Computed values

When GeSc2Se2Te2 (No. 44) is calculated with PBE, the mean electron effective mass is 0.46 m_e.

We ran AM05 on ScInAlN3 (No. 44) (uniaxially strained by +0.8% along [001]) and found that its mean electron effective mass is 0.50 m_e.

We ran r2SCAN on Pb3ZrTi2O9 (Cmmm) (at 5 GPa) and found that its mean electron effective mass is 0.73 m_e.

We ran mBJ on ordered W0.75Mo0.25O3 (No. 8) (remark: doubtful) and found that its mean electron effective mass is 0.54 m_e.

We ran PBEsol on BaSc2HfO6 (No. 121) and found that its mean electron effective mass is 0.72 m_e.

We ran GLLB-SC on Ge2Si (No. 119) ((110) in-plane biaxial strain of +1%) and found that its mean electron effective mass is 0.27 m_e.

We ran PBE on 2H-silver indium oxide ((0001) in-plane biaxial strain of -3%) (remark: doubtful: the gap is so narrow that the bands may be inverted) and found that its mean electron effective mass is 0.27 m_e.

We ran PBE on ordered Cd0.6Zn0.2Hg0.2Se0.2Te0.8 (No. 21) (remark: doubtful: the gap is so narrow that the bands may be inverted) and found that its mean electron effective mass is 0.03 m_e.

When ordered Sn0.5Ge0.5S2 (No. 10) (applied [010]–[001] shear of +2.25%) is calculated with LDA, the mean electron effective mass is 0.37 m_e.

We ran PBE on ordered W0.5Mo0.5Te2 (No. 187) and found that its mean electron effective mass is 0.46 m_e.

We ran PW91 on GeHf2O6 (No. 21) ((100) in-plane biaxial strain of -1%) and found that its mean electron effective mass is 0.66 m_e.

We ran PBEsol on Sc2TaVO8 (No. 82) ((001) in-plane biaxial strain of -3%) and found that its mean electron effective mass is 3.32 m_e.